Within AM05, Hf2PtNiSi4 in Pm is found to have an average DOS within approximately ±0.2 eV of the Fermi level of 0.284 states/eV per atom.
Within vdW-DF, BiCdBa6Sb in P-6, No. 174 is found to have an average DOS within approximately ±0.2 eV of the Fermi level of 0.509 states/eV per atom.